Simulation summary

Crystal & System & Theory & Remark & Result \\
\hline
bare amorphous HfO2 & reaction [C6H5N]H* + HfCl4 → [C6H5N]HfCl3* + HCl at a full inhibitor layer of aniline (bound by aniline → C6H6N* + H*; 1.7 per nm²), less one molecule per cell,, 1.19 nm² cell, gas at 10 Pa & transition-state theory on HSE06-D3(BJ)//r2SCAN+rVV10 & not checked against measurements; from a constrained structure, not a true saddle; one patch of a glass that a learned potential made; the reference layer relaxed to a lower form; the true top may be higher; with estimated vibrations & Arrhenius activation energy of the reaction from the adsorbed state (250 °C) 1.95 eV; log10 of the rate constant of the reaction from the adsorbed state in s⁻¹ (250 °C) -5.7; log10 of the reaction probability per collision (250 °C) 0.0 \\
clean ruthenium (0001) surface & HfCl4 adsorbed on a full inhibitor layer of imidazole (bound by imidazole → C3H3N2* + ½ H2; 4.4 per nm²), less one molecule per cell,, A = 1.57 nm² per cell & rev-vdW-DF2//r2SCAN+rVV10 & not checked against measurements & molecular adsorption energy (negative if bound) -2.33 eV \\
clean tungsten (110) surface & reaction MoF6 → MoF5* + F* at a full inhibitor layer of butanal (bound by butanal → C4H7O* + ½ H2; 4.0 per nm²), 1.48 nm² supercell, gas pressure 10 Pa & transition-state theory on optB88-vdW//r2SCAN+rVV10 & not checked against measurements; from a constrained structure, not a true saddle; the adsorbed precursor is ionized, so this holds only at about one per cell; the top may be a constrained point on the way into the layer; with estimated vibrations & log10 of the rate constant of the reaction from the adsorbed state in s⁻¹ (400 °C) 7.6 \\
clean TiN(100) & reaction C4H4N* + H2 → pyrrole + H* at a full inhibitor layer of pyrrole (bound by pyrrole → C4H4N* + ½ H2; 3.9 per nm²), A = 1.78 nm² per cell & optB88-vdW//r2SCAN+rVV10 & r2SCAN+rVV10 missed its lab check on layers' densities and losses & reaction energy (from the separated reactants to the adsorbed products) 0.27 eV; reaction energy (from the separated reactants to the separated products) 1.14 eV; desorption energy of the gaseous product 0.86 eV \\
clean copper (111) surface & H2O adsorbed on a full inhibitor layer of butyl(dimethylamino)dimethylsilane (bound by SiMe2(nBu)(NMe2) → SiC8H20N* + ½ H2; 1.3 per nm²), A = 1.48 nm² per cell & rev-vdW-DF2//r2SCAN+rVV10 & r2SCAN+rVV10 missed its lab check on layers' densities and losses & molecular adsorption energy (negative if bound) -0.37 eV \\
amorphous SiO$_2$ with 4.1×10¹⁴ OH/cm² & H2O adsorbed on a full inhibitor layer of trimethoxy(phenyl)silane (bound by SiPh(OMe)3 + H* → SiC8H11O2* + CH4O; 2.1 per nm²), A = 1.45 nm² per cell & r2SCAN+rVV10 & one patch of a glass that a learned potential made; the slab has a lower form & shortest distance from the molecule's O to the surface's H 1.76 Å; shortest distance from the molecule's H to the surface's O 1.76 Å; net Bader charge of the adsorbed molecule 0.00 e \\